Crystal & Space group & Case & Theory & Remark & Isotropic part of the surface stress tensor (positive for tension) [N/m] \\
\hline
D022 HfAl$_{3}$ & I4/mmm & (1 1 2) facet, top layer HfAl$_{3}$, then HfAl$_{3}$ & r2SCAN meta-GGA & - & 1.1 \\
TaIrSi & Pnma & (0 0 1) facet, top layer Ta, then Si & r2SCAN meta-GGA & - & 4.0 \\
NaPrTe$_{2}$ & Fd$\bar{3}$m & (2 1 0) facet, top layer NaPrTe$_{2}$, then NaPrTe$_{2}$ & r²SCAN+rVV10 & 4f levels left out & 0.2 \\
Tl2Pb(SeO4)2 & R-3m & (0001) surface, ending in Tl over 3 O & r²SCAN+rVV10 & - & 0.2 \\
Sc$_{7}$GeS$_{5}$ & Cmcm & (0 0 1) facet, top layer a half layer of S, then Sc, S and Sc & r2SCAN meta-GGA & - & 1.2 \\
LaPdSn2 & Cmcm & (010) surface, ending in Sn over La & r2SCAN meta-GGA & - & 1.1 \\
Li2Pt & P6/mmm & (10-10) surface, ending in Li over Pt & r2SCAN meta-GGA & - & 1.5 \\
EuCuIn4 & Cmcm & (001) surface, ending in half a plane of In over In and EuCuIn & r2SCAN meta-GGA & - & 0.9 \\
Li4P2O8·4H2O & P21/c & (100) surface, ending in H over LiO & r2SCAN meta-GGA & - & 0.7 \\
TbWC$_{2}$ & Pnma & (0 0 1) facet, top layer C, then W & r2SCAN meta-GGA & - & -2.3 \\
ordered In$_{0.5}$Ga$_{0.5}$Br$_{2}$ & P2/c & (0 1 0) facet, top layer In, then 2 Br and 4 Br & r²SCAN+rVV10 & - & 0.1 \\
CaNi2Ge2 & I4/mmm & (103) surface, ending in Ni over Ge & r2SCAN meta-GGA & - & 0.0 \\
RhAuIn$_{4}$ & P4/mmm & (1 0 0) facet, top layer a half layer of AuIn$_{2}$, then RhIn$_{2}$ & r2SCAN meta-GGA & - & 0.9 \\
PuB6 & Pm-3m & (100) surface, ending in half a plane of Pu over B & r2SCAN meta-GGA & - & 0.7 \\
DyMo6S8 & R-3 & (11-20) surface, ending in half a plane of S over half a plane of S and Mo & r2SCAN meta-GGA & - & 1.2 \\
CoGa$_{2}$Al & Cmcm & (0 1 0) facet, top layer Al, then 2 Ga & r2SCAN meta-GGA & - & 2.7 \\